Computed values

## RuPdP (F-43m)
PET-OMAD-S (machine-learned potential) results
cell volume per atom: 14.1 Å3/atom

## Ga2AlP3 (C2221)
PET-OMat-S (machine-learned potential) results
cell volume per atom: 20.9 Å3/atom